First-principles data

formula	symmetry	theory	modulus of elasticity in shear [GPa]	Young's modulus E [GPa]
Al2CoHf	Cmcm	r2SCAN meta-GGA	83	210
Ru7Ba2O18	P-1	r2SCAN meta-GGA	71	180